Computed values

crystal  space group  case  method  remark  result
Cu6NiRh  #123  neutral vacant Cu site (Va_Cu) (next to 8 Cu and 4 Ni), 32-atom simulation cell  r2SCAN  -  density of states within about 0.4 eV of the Fermi level 0.797 states/eV per atom
NaBeSb  P63/mmc  (11-20) surface, 4.1 Å film  TASK  -  calculated smallest direct gap 2.688 eV
Co2FeZr  #12  neutral vacant Zr site (Va_Zr) (20-fold site), 36-atom simulation cell  r2SCAN  -  mean outward shift of the defect site's first shell of neighbours -0.027 Å; largest shift of a host atom 0.290 Å
InNi3  #194  (10-10)-oriented surface, d_slab = 4.6 Å  HSE06  doubtful  work function 4.5 eV
VB3  #12  C dopant on a B site (C_B) (4-fold site), 1/18 substitution  r2SCAN+D3(BJ)-ATM  -  density of states within about 0.4 eV of the Fermi level 0.149 states/eV per atom
Y2Ge3  #71  (001)-oriented surface, d_slab = 8.3 Å  r2SCAN+SOC  -  work function 2.3 eV
RhNaS2  #164  (11-20)-oriented surface, d_slab = 3.6 Å  r2SCAN  -  mean distance to the nearest neighbour 2.407 Å; distance between the film's outermost nuclei 2.350 Å; shortest distance between two atoms 2.281 Å
InAl4As3Sb2  C2  -  r2SCAN  -  calculated widest gap near the Fermi level 1.519 eV; calculated gap between filled and empty levels 1.519 eV
EuMg2  -  (10-10) slab, thickness of about 11 Å, with substitution of the outermost Eu by Ca  PBEsol  -  density of states within about 0.2 eV of the Fermi level 1.055 states/eV per atom; spin polarisation near the Fermi level 19.80 %; largest spin moment on one atom 7.000 μB
GaInS3  #169  Se dopant on a S site (Se_S) (site 2 of 3), 1/18 substitution  HSE06  -  lattice constant a 6.819 Å; lattice constant c 18.18 Å; mean distance from the doped site to its 3 nearest neighbours 2.587 Å; change in volume per atom 0.522 %
LaNa3Cl6  #148  (11-20)-oriented surface, d_slab = 14.0 Å  PBEsol  -  surface energy 0.3 J/m²
RuWB4  #187  -  WC  -  density of states within about 0.4 eV of the Fermi level 0.309 states/eV per atom
Mo2SeTe3  #10  2D form, 1-layer  r2SCAN  doubtful  ionization potential 5.0 eV
AlPt6Ba2P  #166  neutral Ba self-interstitial (Ba_i), 30-atom host supercell, chemical potentials taken from the elemental phases  PET-MAD-S 1.6 (machine-learned potential)  -  defect formation energy 2.4 eV
Nb3Si2  #127  Sc dopant on a Nb site (Sc_Nb) (6-fold site), 1/18 substitution  HSE06  -  substitution energy -0.3 eV
CdPdCe  #189  (10-10)-oriented surface, d_slab = 13.1 Å  PBEsol  -  work function 3.0 eV